According to r2SCAN+D3, a-Se0.39Ge0.35Si0.15Te0.11 (remark: a learned potential made the glass) has a ΔE_form of -0.115 eV atom⁻¹. At the r2SCAN+D3 level, a-Te0.59S0.23Ga0.12Si0.06 (remark: a learned potential made the glass) shows a ΔE_form of -0.205 eV atom⁻¹. At the r2SCAN+D3 level, a-Ge0.4Se0.204S0.196Sb0.14Si0.06 (remark: a learned potential made the glass) shows a ΔE_form of -0.113 eV atom⁻¹. At the r2SCAN+D3 level, amorphous As27Ge18S55 (remark: a learned potential made the glass) shows a ΔE_form of -0.158 eV atom⁻¹. According to r2SCAN+D3, a-Te-As-Ge (30 at.% As and 20 at.% Ge, balance Te) (remark: a learned potential made the glass) has a ΔE_form of 0.0777 eV atom⁻¹. According to r²SCAN, amorphous silicon aluminum yttrium oxynitride (Al/(Si+Al+Y) = 0.31, Y/(Si+Al+Y) = 0.18, N/(N+O) = 0.15) (remark: a learned potential made the glass) has a ΔE_form of -2.827 eV atom⁻¹. According to r²SCAN, a-Si0.68Y0.18Al0.14O1.84 (remark: a learned potential made the glass) has a ΔE_form of -3.091 eV atom⁻¹. At the r²SCAN level, amorphous silicon magnesium oxynitride (Mg/(Si+Mg) = 0.39, N/(N+O) = 0.33) (remark: a learned potential made the glass) shows a ΔE_form of -2.251 eV atom⁻¹. According to r²SCAN, amorphous La45Si40Al15 oxynitride with 37% N (remark: a learned potential made the glass) has a ΔE_form of -2.588 eV atom⁻¹. According to r²SCAN, amorphous Si95Al5 oxynitride with 6% N (remark: a learned potential made the glass) has a ΔE_form of -2.771 eV atom⁻¹. According to r²SCAN, amorphous Al50Si50 oxide (remark: a learned potential made the glass) has a ΔE_form of -2.982 eV atom⁻¹. At the r2SCAN+D3 level, amorphous Ga15Ge7Si6Te43.9Se28.1 (remark: a learned potential made the glass) shows a ΔE_form of -0.201 eV atom⁻¹.